Simulation summary

| Crystal | Space group | System | Theory | Remark | Result |
|---|---|---|---|---|---|
| MgMnO3 | R-3 | - | SevenNet-0 (machine-learned potential) | not the ground state | shear modulus (Hill average) 66.29 GPa; Young's modulus (Hill average) 173.1 GPa; elastic constant C11 253.2 GPa; elastic constant C12 111.3 GPa; elastic constant C13 93.05 GPa; elastic constant C33 235.7 GPa |
| ScGaN₂ | P4/mmm, tetragonal | +4.5% biaxial strain in the (001) plane, other dimensions held | PET-OMat-S (machine-learned potential) | - | energy relative to the unstrained cell 52.24 meV/atom; mean in-plane stress, positive in tension 15.22 GPa |
| CaMgSn₂ | P4/mmm, tetragonal | - | optB88-vdW | - | volume 26.0 Å³/atom |
| Mg₆CdZnS₈ | Cmmm, orthorhombic | - | DFT-LDA | - | calculated band gap 0.84 eV |
| AlTaC2 | P4/mmm | - | DFT (PBEsol) | - | density 9.294 g/cm³; mean distance to the nearest neighbour 2.176 Å; lattice constant a 3.078 Å; lattice constant c 4.375 Å; mean distance from the Al site to its 6 nearest neighbours 2.180 Å |
| Ca₂InTaO₆ | I4/m, tetragonal | - | DFT (PBEsol) | - | formation energy -2.74 eV/atom |
| K2CuBiBr6 | Fm-3m | at 2 GPa | RPBE | - | volume 32.6 Å³/atom |
| Rb2MgC2O6 | R-3m | - | HSE06 hybrid DFT | - | calculated band gap 6.23 eV |
| MgZn₅O₆ | Cm, monoclinic | +2.4% uniaxial strain along [100] | HSE06@PBE | - | calculated band gap 2.76 eV |
| Zr₃GeO₈ | I4̄2m, tetragonal | - | HSE06@PBE | - | calculated smallest direct gap 6.125 eV |
| NbMo₂N₃ | P6̄m2, hexagonal | -1% biaxial strain in the (10-10) plane | PET-OMat-S (machine-learned potential) | - | energy relative to the unstrained cell 4.031 meV/atom; mean in-plane stress, positive in tension -6.378 GPa |
| CaMg₂Sb₂ | P3̄m1, trigonal | +1% uniaxial strain along [11-20] | PET-OMAD-S+D3(BJ) (machine-learned potential) | - | energy relative to the unstrained cell 0.570 meV/atom; uniaxial stress, positive in tension 0.702 GPa |